Computed values

MnP-type molybdenum monoarsenide in Pnma, no. 62 was studied in r2SCAN, where its shear modulus G equals 87 GPa and its Young's modulus E equals 224 GPa. calcite-type scandium borate (temperature: 300, mass of: Sc, mass: 69.7) was studied in Boltzmann equation in the hybrid HSE06, with Sc's mass set to 69.7, where its κ$_{C}$/(κ$_{P}$ + κ$_{C}$) at T = 300 K (phonon BTE, HSE06, mass substitution on one element) equals 2.00 %, its 4ph share of the total scattering rate of heat-carrying phonons at 300 K (HSE06 phonon BTE, mass substitution on one element) equals 4.0 %, its phonon mean free path at 50% cumulative lattice thermal conductivity at 300 K (BTE, HSE06, one element's mass changed) equals 34.5 nm, its a-axis lattice thermal conductivity at 300 K (BTE, HSE06, atomic mass of one element modified) equals 14.86 W m⁻¹ K⁻¹, its lattice thermal conductivity along the b axis at 300 K from the Boltzmann transport equation in HSE06 with the atomic mass of one element changed equals 14.86 W m⁻¹ K⁻¹ and its c-axis κ$_{L}$ at 300 K (HSE06, phonon BTE, one element's mass modified) equals 13.52 W m⁻¹ K⁻¹. Within r2SCAN, epsilon1-Cu3Ge in Pmmn is found to have a CIELAB a* − b* of 5.2. The (100) surface of CaCo2O4 in Pmmn (no spin) was studied in r²SCAN+U, where its surface energy equals 2.22 J m-2. CuNiSc in Pnma, no. 62 was studied in r2SCAN, where its transport spin polarization (negative if minority spins dominate) equals 0.00 %, its ω$_{p}$,min over all directions equals 3.11 eV, its maximum plasma frequency over all directions equals 4.76 eV, its ρ × λ equals 13.0 10⁻¹⁶ Ω m², its resistivity × electron MFP, best axis equals 9.5 10⁻¹⁶ Ω m² and its resistivity–mean free path product along the least favorable axis equals 19.3 10⁻¹⁶ Ω m². Within r2SCAN, ThMg in P4/nmm is found to have an intermediate principal plasma energy normalized to the largest of 1, a fraction of incident solar radiation absorbed by a flat surface of 24 %, a T$_{vis}$ (daylight, 10 nm thick film) of 17 %, a localized surface plasmon resonance quality factor −ε$_{1}$/ε$_{2}$ at 633 nm of 0.88, a R at 633 nm of 76 % and a reflectivity difference ΔR between polarisations at λ = 633 nm of 5 points. zinc germanate in Pnma, no. 62 was studied in HSE06, where its calculated minimum direct band gap equals 4.01 eV and its calculated electronic band gap E$_{g}$ with SOC included equals 4.01 eV. Experiment gives Zn2GeO4 (R-3) a band gap of 4.9 eV (300 K). Experiment gives Zn2GeO4 (willemite, R-3) a band gap of 4.6 eV. Within HSE06, PbZrO4 in P21212 is found to have a calculated minimum direct band gap of 2.78 eV.